Simulation summary

Formula; Symmetry; Method; Calculated Eg^dir [eV]
Hf3TiO8; I-42m; GGA-PBE; 3.482